According to MACE-MPA-0 (machine-learned potential), ordered Sc3Ga0.5Al0.5 in P-6m2, no. 187 has a formation energy of -0.31 eV per atom.
At the MACE-MPA-0 (machine-learned potential) level, Y3As2 in R-3m, no. 166 shows a formation energy of -1.16 eV per atom.
At the r²SCAN+SOC level, La4GeAsTe2 in P2/m (remark: doubtful: it includes the strain energy of another functional's geometry) shows a formation energy of -1.72 eV per atom.
According to vdW-DF3-opt1, Li2TeCl6 in P-31m (P-31m order with 33% unlike pairs) has a formation energy of -1.01 eV per atom.
According to r²SCAN, Al2Hf2C in R-3m, no. 166 has a formation energy of -0.51 eV per atom.
At the HSE06 level, CdCu2SiTe3S in Pc, no. 7 shows a formation energy of -0.37 eV per atom.
According to PBEsol, InPd6Mn in Cmmm, no. 65 has a formation energy of -0.32 eV per atom.
At the PBEsol level, AgYSe2 in R-3m, no. 166 shows a formation energy of -1.17 eV per atom.
At the r²SCAN level, Hf2CuAs4 in P-4m2 shows a formation energy of -0.69 eV per atom.
At the r²SCAN level, Ga2NiSc2 in Amm2, no. 38 shows a formation energy of -0.64 eV per atom.
At the MACE-MPA-0 (machine-learned potential) level, Ga6InSb5As2 in R3m, no. 160 shows a formation energy of -0.19 eV per atom.
At the r²SCAN+rVV10 level, Hf8Pd4As3P in Cm (remark: doubtful: it includes the strain energy of another functional's geometry) shows a formation energy of -0.89 eV per atom.